Compound	Space group	Theory	Result
Hg3CdS4	I-42m	the study of doping limits (r2SCAN+rVV10, against HSE06's band edges)	n-type doping limit below the conduction-band bottom -0.76 eV; p-type doping limit above the valence-band top -0.09 eV; lower doping limit -0.76 eV
Mg2TaN3	Cmc21	the study of doping limits (r2SCAN, against HSE06's band edges)	n-type doping limit below the conduction-band bottom 0.15 eV; p-type doping limit above the valence-band top 1.20 eV; higher doping limit 1.20 eV
Cl1 Cu3 S3 Te1	R3m, no. 160	the study of doping limits (r2SCAN, against HSE06's band edges)	n-type doping limit below the conduction-band bottom 1.02 eV; p-type doping limit above the valence-band top -0.06 eV
Ba3 O7 Ti2	Fmm2, no. 42	the study of doping limits (r2SCAN, against HSE06's band edges)	n-type doping limit below the conduction-band bottom -0.76 eV; p-type doping limit above the valence-band top 1.20 eV; lower doping limit -0.76 eV
In5 Sb3 Sn1 Te1	P1, no. 1	the study of doping limits (r2SCAN+rVV10, against HSE06's band edges)	n-type doping limit below the conduction-band bottom -0.20 eV; p-type doping limit above the valence-band top 0.21 eV
Ba1 O3 Ti1	Amm2, no. 38	the study of doping limits (r2SCAN, against HSE06's band edges)	n-type doping limit below the conduction-band bottom -0.67 eV; p-type doping limit above the valence-band top 1.04 eV
cation-ordered wurtzite Zn3WN4	-	the study of doping limits (r2SCAN, against HSE06's band edges)	n-type doping limit below the conduction-band bottom 0.49 eV; p-type doping limit above the valence-band top 0.94 eV; higher doping limit 0.94 eV
Cd4TeSe3	Pmm2	the study of doping limits (r2SCAN, against HSE06's band edges)	n-type doping limit below the conduction-band bottom -0.86 eV; p-type doping limit above the valence-band top -0.19 eV; lower doping limit -0.86 eV
Ba2Ag2Te3	C2/m	the study of doping limits (r2SCAN, against HSE06's band edges)	n-type doping limit below the conduction-band bottom 0.94 eV; p-type doping limit above the valence-band top 0.18 eV; lower doping limit 0.18 eV
CdSb2O6	P-31m	the study of doping limits (r2SCAN, against HSE06's band edges)	n-type doping limit below the conduction-band bottom -1.10 eV; p-type doping limit above the valence-band top 1.70 eV
B-Nb2O5	C2/c, no. 15	the study of doping limits (r2SCAN, against HSE06's band edges)	n-type doping limit below the conduction-band bottom -0.35 eV; p-type doping limit above the valence-band top 1.82 eV; lower doping limit -0.35 eV
ordered Sc0.5Al0.5N	Pna21, no. 33	the study of doping limits (r2SCAN, against HSE06's band edges)	n-type doping limit below the conduction-band bottom -0.25 eV; p-type doping limit above the valence-band top 0.60 eV